| compound | space group | case | method | remark | result |
|---|---|---|---|---|---|
| TiVRu2Si4 | P4/mmm | - | TASK | doubtful: the cells may be in different spin or electronic states, so their differences needn't come from the stated change | density of states within about 0.2 eV of the Fermi energy 0.501 states/eV per atom |
| AlNiRuZr | F-43m | - | r2SCAN | - | density of states within about 0.2 eV of the Fermi energy 0.665 states/eV per atom; average Fermi velocity 3.889 10⁵ m/s; isotropic shear modulus μ (Hill approximation) 50.41 GPa; Hill Young's modulus EH 138.5 GPa; single-crystal elastic constant C11 212.8 GPa; single-crystal elastic constant C12 167.0 GPa |
| Ir2HfSc2 | P-3m1 | +1.5% strain applied along the [11-20] axis | BLYP | - | density of states within about 0.2 eV of the Fermi energy 0.620 states/eV per atom; total energy per atom referenced to zero strain 1.607 meV per atom; tension-positive uniaxial stress 1.672 GPa |
| Bi2Pb4O | I4/mmm | - | TASK | - | density of states within about 0.2 eV of the Fermi energy 0.119 states/eV per atom |
| AuNi5 | P4/mmm | - | BLYP | - | density of states within about 0.2 eV of the Fermi energy 1.647 states/eV per atom; spin polarization around the Fermi energy -76.27 %; max. atomic spin moment ms 0.634 Bohr magnetons |
| Mo2GeSi3 | Amm2 | - | PBEsol | - | density of states within about 0.2 eV of the Fermi energy 0.097 states/eV per atom; isotropic shear modulus μ (Hill approximation) 179.8 GPa; Hill Young's modulus EH 419.3 GPa; Voigt-Reuss-Hill Poisson ratio ν_VRH 0.166; polycrystalline longitudinal sound velocity 7.968 km/s; transverse sound velocity vt of the polycrystalline aggregate 5.043 km/s |
| A15 InNb3 | - | under 3 GPa pressure | PBEsol | - | density of states within about 0.2 eV of the Fermi energy 1.525 states/eV per atom |
| AlW2C | P63/mmc | - | LDA | - | density of states within about 0.2 eV of the Fermi energy 0.593 states/eV per atom |